Simulation summary

crystal; case; theory; remark; result
amorphous multicomponent oxide with In, Ga and Zn cations in a mole ratio of 5:1:3; "Zn atom (bonded to 4 O; 3.49 Å from the defect) at an O vacancy with one H 2.5 Å away (charge -1; as H on metal; the missing O was bonded to 2 In, 1 Ga and 1 Zn; the metals nearest to the vacant site are In at 1.8 Å, In at 1.9 Å, In at 2.7 Å, In at 3.3 Å and Ga at 3.6 Å)"; LAK on r2SCAN geometries; "such values missed their lab check; a learned potential made the glass; it may ionize in a larger cell; metals trap two of the electrons, and in HSE06 such forms are almost never as stable as charge +1"; ⁶⁷Zn NMR quadrupolar coupling parameter C_Q 16.4 MHz
non-crystalline In-Zn oxide of metal composition In:Zn = 2:1; Zn atom (bonded to 4 O at 1.95 to 2.16 Å), undefected host, quenched structure no. 8; r2SCAN with semicore states; "such values missed their lab check; a learned potential made the glass"; ⁶⁷Zn NMR quadrupolar coupling parameter C_Q -25.1 MHz
non-crystalline In-Zn oxide of metal composition In:Zn = 1:5; Zn atom (bonded to 4 O at 1.94 to 2.05 Å) (the lower in coupling of 2 such), undefected host, quenched structure no. 3; LAK on r2SCAN geometries; "such values missed their lab check; a learned potential made the glass"; ⁶⁷Zn NMR quadrupolar coupling parameter C_Q -16.3 MHz
amorphous InGaZnO4 of low density (5.24 g/cm³); "Zn atom (bonded to 4 O; 2.46 Å from the defect) at an O vacancy with one H 4.2 Å away (charge -1; as H on metal; the missing O was bonded to 2 In and 1 Zn; the metals nearest to the vacant site are In at 1.6 Å, In at 1.8 Å, Zn at 2.2 Å, Zn at 2.6 Å and In at 3.4 Å)"; r2SCAN; "such values missed their lab check; a learned potential made the glass; metals trap two of the electrons, and in HSE06 such forms are almost never as stable as charge +1"; "⁶⁷Zn NMR quadrupolar coupling parameter C_Q 20.2 MHz; η (EFG) 0.74"
amorphous multicomponent oxide with In, Ga and Zn cations in a mole ratio of 2:1:2; "Zn atom (bonded to 4 O; 2.49 Å from the defect) at interstitial H (charge +1; as a hydroxyl; nearest metals Zn at 2.4 Å, Zn at 2.5 Å, Zn at 2.5 Å, In at 2.6 Å and In at 3.0 Å)"; LAK on r2SCAN geometries; "such values missed their lab check; a learned potential made the glass; includes a lasting rearrangement of the glass"; ⁶⁷Zn NMR quadrupolar coupling parameter C_Q -17.9 MHz
amorphous In-Zn oxide (In:Zn = 1:2); Zn atom (bonded to 4 O at 1.96 to 2.06 Å), defect-free, quenched sample 3; r2SCAN with semicore states; "such values missed their lab check; a learned potential made the glass; the sign means little, as η is near 1"; ⁶⁷Zn NMR quadrupolar coupling parameter C_Q 12.1 MHz
amorphous multicomponent oxide with In, Ga and Zn cations in a mole ratio of 1:3:6; "Zn atom (bonded to 5 O; 3.28 Å from the defect) at an O vacancy holding two H (charge 0; as two H on metals; the missing O was bonded to 1 Ga and 3 Zn; nearest metals Ga at 1.6 Å, Zn at 2.1 Å, Zn at 2.2 Å, Zn at 2.7 Å and Zn at 3.4 Å)"; LAK on r2SCAN geometries; "such values missed their lab check; a learned potential made the glass"; ⁶⁷Zn NMR quadrupolar coupling parameter C_Q 34.5 MHz
non-crystalline Ga-Zn oxide of metal composition Ga:Zn = 1:2; "Zn atom (bonded to 3 O; 3.67 Å from the defect) at an O vacancy holding one H (charge +1; as H on metal; the missing O was bonded to 3 Ga; nearest metals Ga at 1.8 Å, Ga at 1.9 Å, Ga at 2.5 Å, Zn at 3.4 Å and Zn at 3.6 Å)"; r2SCAN; "such values missed their lab check; a learned potential made the glass; includes a lasting rearrangement of the glass"; "⁶⁷Zn NMR quadrupolar coupling parameter C_Q 48.6 MHz; η (EFG) 0.51"
amorphous multicomponent oxide with In, Ga and Zn cations in a mole ratio of 2:1:3; "Zn atom (bonded to 3 O; to 5 O without the defect; 2.33 Å from the defect) at an O vacancy holding two H (charge +2; as one H on metal and a hydroxyl; the missing O was bonded to 1 Ga and 3 Zn; nearest metals Zn at 1.9 Å, Zn at 2.0 Å, Zn at 2.3 Å, Ga at 3.1 Å and Zn at 3.4 Å)"; HSE06 on r2SCAN geometries; "such values missed their lab check; a learned potential made the glass"; ⁶⁷Zn NMR quadrupolar coupling parameter C_Q 40.5 MHz
amorphous multicomponent oxide with In, Ga and Zn cations in a mole ratio of 5:1:6; "Zn atom (bonded to 4 O; 3.27 Å from the defect) at interstitial H (charge -1; as a hydroxyl; nearest metals In at 2.7 Å, Zn at 2.7 Å, Ga at 2.8 Å, Zn at 2.8 Å and Zn at 3.3 Å)"; LAK on r2SCAN geometries; "such values missed their lab check; a learned potential made the glass; it may ionize in a larger cell; metals trap two of the electrons, and in HSE06 such forms are almost never as stable as charge +1"; ⁶⁷Zn NMR quadrupolar coupling parameter C_Q 23.5 MHz
non-crystalline In-Zn oxide of metal composition In:Zn = 1:3; "Zn atom (bonded to 3 O; to 4 O without the defect; 2.20 Å from the defect) at an O vacancy with one H 2.2 Å away (charge -1; as H on metal; the missing O was bonded to 1 In and 3 Zn; the metals nearest to the vacant site are Zn at 1.6 Å, In at 1.9 Å, Zn at 2.1 Å, Zn at 2.2 Å and Zn at 3.2 Å)"; LAK on r2SCAN geometries; "such values missed their lab check; a learned potential made the glass; the structure isn't a minimum in HSE06; it may ionize in a larger cell; metals trap two of the electrons, and in HSE06 such forms are almost never as stable as charge +1"; ⁶⁷Zn NMR quadrupolar coupling parameter C_Q 44.8 MHz
amorphous In-Zn oxide (In:Zn = 1:1); "Zn atom (bonded to 4 O; 3.15 Å from the defect) at an O vacancy (charge +2; the missing O was bonded to 4 In; nearest metals In at 2.3 Å, In at 2.5 Å, In at 2.7 Å, In at 2.8 Å and Zn at 3.1 Å)"; r2SCAN; "such values missed their lab check; a learned potential made the glass; includes a lasting rearrangement of the glass"; "⁶⁷Zn NMR quadrupolar coupling parameter C_Q 25.4 MHz; η (EFG) 0.34"
amorphous multicomponent oxide with In, Ga and Zn cations in a mole ratio of 1:4:1; "Zn atom (bonded to 4 O; 3.66 Å from the defect) at interstitial H (charge -1; as H on metal; nearest metals Ga at 1.7 Å, Zn at 1.9 Å, Zn at 2.6 Å, Ga at 3.1 Å and Ga at 3.3 Å)"; HSE06 on r2SCAN geometries; "such values missed their lab check; a learned potential made the glass; usually not the lowest form at this charge"; ⁶⁷Zn NMR quadrupolar coupling parameter C_Q 21.7 MHz
non-crystalline Ga-Zn oxide of metal composition Ga:Zn = 5:1; "Zn atom (neighbours O at 1.96, 1.96, 2.07 and 2.08 Å; nearest metal Ga at 2.92 Å; 3.93 Å from the defect) at an O vacancy (charge +2; the missing O was bonded to 3 Ga; nearest metals Ga at 1.5 Å, Ga at 2.0 Å, Ga at 2.8 Å, Ga at 3.0 Å and Ga at 3.4 Å)"; LAK on r2SCAN geometries; "such values missed their lab check; a learned potential made the glass"; "⁶⁷Zn NMR quadrupolar coupling parameter C_Q 18.1 MHz; η (EFG) 0.27"
non-crystalline Ga-Zn oxide of metal composition Ga:Zn = 1:5; "Zn atom (bonded to 4 O; 2.46 Å from the defect) at an O vacancy holding two H (charge +2; as one H on metal and a hydroxyl; the missing O was bonded to 1 Ga and 3 Zn; nearest metals Ga at 1.8 Å, Zn at 1.9 Å, Zn at 2.5 Å, Ga at 3.2 Å and Zn at 3.2 Å)"; HSE06 on r2SCAN geometries; "such values missed their lab check; a learned potential made the glass"; ⁶⁷Zn NMR quadrupolar coupling parameter C_Q -28.8 MHz
non-crystalline Ga-Zn oxide of metal composition Ga:Zn = 2:1; "Zn atom (bonded to 4 O; 3.15 Å from the defect) at interstitial H (charge +1; as a hydroxyl; nearest metals Ga at 2.4 Å, Ga at 2.6 Å, Zn at 2.6 Å, Ga at 2.6 Å and Zn at 3.2 Å)"; r2SCAN; "such values missed their lab check; a learned potential made the glass"; "⁶⁷Zn NMR quadrupolar coupling parameter C_Q 13.3 MHz; η (EFG) 0.81"